DFT results

crystal; symmetry; case; method; net moment [μB/atom]
CoPdNi2; R3m; (0001) biaxial strain, ε∥ = +2.4%, ε⊥ = 0; rMS-RPBEl; 0.92